BiInTe2 [R-3m, no. 166] was studied in PET-MAD-S 1.6 (machine-learned potential), where its ΔHf equals -0.3 eV per atom.

LuLa3S4F4 [Imm2, no. 44] was studied in r2SCAN+D4 (remark: doubtful: it includes the strain energy of another functional's geometry), where its ΔHf equals -3.4 eV per atom.

Within PBEsol, TaZnGaAl [I-4m2] is found to have a ΔHf of -0.2 eV per atom.

Ti2SSeTe2 [P3m1, no. 156] was studied in rVV10, where its ΔHf equals -0.9 eV per atom.